According to HSE06, InCd₂AgSe₄ in I4̄2m (temperature: 300) has a lattice thermal cond. κ_latt ∥ c (T = 300 K, HSE06, Boltzmann eq.) of 3.11 W/(m·K).